Calculations on a Ga atom (bonded to 4 O at 1.83 to 1.88 Å) in amorphous InGaZnO4 (cooled at 270 K/ps) (defect-free, quenched sample 3) with LAK on r2SCAN geometries (remark: such values missed their lab check; a learned potential made the glass) yield a ⁷¹Ga QCC (C_Q) of 14.2 MHz. Calculations on the C$_{\mathrm{Si}}$-Ga$_{\mathrm{Si}}$ associate in low quartz (SiO$_{2}$) (charge 0, spin 1/2, about C1 symmetry, nucleus: Ga with 4 O at 1.77 to 1.95 Å, part of the defect, 3.55 Å from the atom with the most spin) with HSE06 hybrid DFT (remark: the isotropic part lacks core polarization) yield an A$_{iso}$(⁶⁹Ga) of 0.10 MHz and an axial hyperfine coupling constant b of ⁶⁹Ga (with A∥ = a + 2b) of 0.39 MHz. With transition-state theory on ωB97M-V//r2SCAN+rVV10, we obtain for the reaction OH* + CF3C2H4SH → C3H4F3S* + H2O on a-HfO$_{2}$ with an OH site density of 6.7 sites/nm² (A = 1.19 nm², P = 10 Pa) (remark: r2SCAN+rVV10 missed its lab check on sticking probabilities; one patch of a glass that a learned potential made; with estimated vibrations) a log10(k/s⁻¹) from the adsorbed state at 250 °C of 11.7.